Computed values

Calculations on the (411) surface of cubic La6Ni6P17 (I-43m) (NM calculation) with r2SCAN yield a surface energy of 1.21 J/m².